Calculated properties

Calculations on an In atom (with a share of the trapped electrons; neighbours O at 2.06, 2.11 and 2.14 Å; nearest metal In at 2.87 Å; 2.76 Å from the defect) at an O vacancy (charge 0; the missing O was bonded to 3 In and 1 Ga; nearest metals In at 2.2 Å, Ga at 2.2 Å, In at 2.4 Å, In at 2.8 Å and In at 3.0 Å) in amorphous InGaZnO<sub>4</sub> with a low mass density of 5.53 g cm⁻³ with r2SCAN meta-GGA (remark: a learned potential made the glass) yield a change in atomic-sphere s occupancy Δn<sub>s</sub> (same atom, with the defect minus without) of 0.11.